DFT results

With PBEsol, we obtain for Ir (#225) (compressed along the [110] axis, cell otherwise free to relax) (remark: past the first instability in r2SCAN) a true stress in compression at 12% strain of 130.0 GPa, a true stress in compression at 14% strain of 160.1 GPa, a true stress in compression at 16% strain of 190.0 GPa, a true stress in compression at 17.4% strain of 202.9 GPa, a true stress in compression at 18% strain of 201.4 GPa and a true stress in compression at 18.5% strain of 194.9 GPa.
Calculations on LiNbO$_{3}$ (lithium niobium oxide) (#161) (LiNbO$_{3}$-type crystal, [2$\bar{1}$$\bar{1}$0] compressive loading, cell otherwise free to relax) with PBEsol yield a true stress in compression at 0.8% strain of 1.33 GPa, a true stress in compression at 2% strain of 3.44 GPa, a true stress in compression at 4% strain of 6.96 GPa, a true stress in compression at 6% strain of 10.4 GPa, a true stress in compression at 8% strain of 13.7 GPa and a true stress in compression at 10% strain of 16.5 GPa.